Computed values

DFT-r2SCAN gives FePt2Cu2 intermetallic in C2/m, no. 12 a N(EF) with SOC of 0.43 per eV per atom and a cohesive energy per atom with spin-orbit coupling (SOC) of 4.72 eV per atom.
DFT-r2SCAN gives iron iridium aluminum silicide (Fe4Ir2AlSi) in P-4m2, no. 115 a N(EF) with SOC of 0.51 per eV per atom and a cohesive energy per atom with spin-orbit coupling (SOC) of 5.33 eV per atom.
DFT-r2SCAN predicts that Ta4SnC2P in P-6m2 has a N(EF) with SOC of 0.36 per eV per atom.
DFT-r2SCAN predicts that MnAuZn4 intermetallic in P6/mmm, no. 191 has a N(EF) with SOC of 0.26 per eV per atom.
DFT-r2SCAN predicts that manganese nickel gold nitride (Mn2NiAuN) in P4/mmm, no. 123 has a N(EF) with SOC of 0.40 per eV per atom.
DFT-r2SCAN predicts that yttrium tantalum carbide (YTa3C4) in Cmmm, no. 65 has a N(EF) with SOC of 0.28 per eV per atom and a cohesive energy per atom with spin-orbit coupling (SOC) of 7.77 eV per atom.
DFT-r2SCAN gives VW5Mo2 in I4/mmm a N(EF) with SOC of 0.41 per eV per atom.
DFT-r2SCAN predicts that BaMgAuZn2 in Imm2 has a N(EF) with SOC of 0.57 per eV per atom.
r2SCAN+rVV10 predicts that TlCuAmSe3 in Cmcm has a N(EF) with SOC of 0.54 per eV per atom.
DFT-r2SCAN predicts that CaPt4Au8 intermetallic in I4/mmm, no. 139 has a N(EF) with SOC of 0.49 per eV per atom.
DFT-r2SCAN predicts that Ir2CuInB in P4/mmm has a N(EF) with SOC of 0.20 per eV per atom.
DFT-r2SCAN gives TiPdAuGa intermetallic in F-43m, no. 216 a N(EF) with SOC of 0.53 per eV per atom.
DFT-r2SCAN predicts that copper chromium hafnium sulfide (CuCrHfS4) in P21/m, no. 11 has a N(EF) with SOC of 0.24 per eV per atom and a cohesive energy per atom with spin-orbit coupling (SOC) of 4.75 eV per atom.
DFT-r2SCAN predicts that manganese iridium germanide (MnIrGe2) in Pmmn, no. 59 has a N(EF) with SOC of 0.40 per eV per atom.
DFT-r2SCAN predicts that PdAu4Zn intermetallic in C2/m, no. 12 has a N(EF) with SOC of 0.32 per eV per atom.
DFT-r2SCAN gives rubidium thallium neptunium oxide (RbTl4Np3O12) in Im-3m, no. 229 a N(EF) with SOC of 0.73 per eV per atom.